Simulation summary

Task: estimate the r2SCAN result for the (100) Sc5TaC4 surface (space group C2/m, monoclinic) (Sc2C termination above ScTaC2).
Answer: work function Φ 3.15 eV

Task: estimate the HSE06 result for C on N's site in SrMg3TiN4 (space group I41/a) (site 16f at 0.08 0.08 0.69).
Answer: trap level Et − Ev (0/1+) 0.64 eV, trap depth Ec − Et (0/1+) 2.96 eV, trap level Et − Ev (1-/0) 1.37 eV and trap depth Ec − Et (1-/0) 2.23 eV

Task: estimate the r2SCAN result for the (001) orthorhombic gadolinium aluminate surface (2 O termination above O).
Answer: surface energy per unit area 1.76 J m-2

Q: What does HSE06 give for the (111) lacunar spinel GaMo4Se8 surface (Mo termination above 3 Se, from the bulk band edges)?
A: The EA is 2.82 eV.

Q: What does DD-RSH-CAM give for Cl on O's site in two-layer pseudowollastonite (CaSiO3) (space group C2/c) (site 8f at 0.23 0.4 0.39)?
A: The trap level Et − Ev (1-/1+) is 6.41 eV and the trap depth Ec − Et (1-/1+) is 2.51 eV.

Q: What does r2SCAN with HSE06 band edges give for the Mg_Cu defect in YCuOSe (space group P4/nmm, tetragonal) (remark: further charges may be stable)?
A: The spectral width of the emission at room temperature (h⁺ capture, initial q = -1) is 0.39 eV.

Q: What does r2SCAN give for indium disilicate (space group C2/m, monoclinic)?
A: The calculated band gap is 3.63 eV.

Task: estimate the HSE06 result for the (100) diselenium pentoxide surface (space group P21/c, monoclinic) (2 O termination above 3 O, from the bulk band edges).
Answer: ionisation energy 9.16 eV